First-principles data

| Crystal | Case | Method | Remark | Mean net Bader charge on the cations of cation layer 7 [e] | Mean net Bader charge on the cations of cation layer 8 [e] |
|---|---|---|---|---|---|
| a shorted capacitor of wurtzite Al0.67Sc0.33N (0001) between Al(111) electrodes | 8 cation planes thick, ordered alloy with zigzag chains of the rarer cation, fcc Al strained to fit the film, abrupt single-domain model, polarized from bottom to top, with one N vacancy in the layer of cation plane 5 from the bottom, one per 55 Å², neutral cell, planes counted from the interface that the polarization points away from | r2SCAN+rVV10 | not checked against measurements; an electrode reconstructed | 2.22 | 2.02 |